Simulation summary

Q: What does DFT (PBEsol) give for the band of the Si-O stretch of O bonded to Mo and Si (mixed with the Mo-O stretch of O bonded to Mo and Si; motion of the slab's own bonds; one mode per cell) at the reacting site after the step O-H* + MoOCl4 → O-MoOCl3* + HCl on α-cristobalite SiO2(101) with 4.9 single silanols per nm² (1.6 nm² cell) (remark: not checked against measurements; the product may have lower forms)?
A: The infrared intensity (per cell, field normal to the surface) is 440 km/mol.

Task: estimate the DFT (PBEsol) result for the band of the antisymmetric deformation of CH3 bonded to Si (6 modes per cell) at the reacting site after the step SiMe3Cl → SiMe3* + Cl* on clean silicon (100) surface with p(2×2) dimer buckling (A_cell = 1.2 nm²) (remark: not checked against measurements; the product may have lower forms; rough, from few k-points).
Answer: infrared intensity (per cell, summed over both in-plane directions) 58 km/mol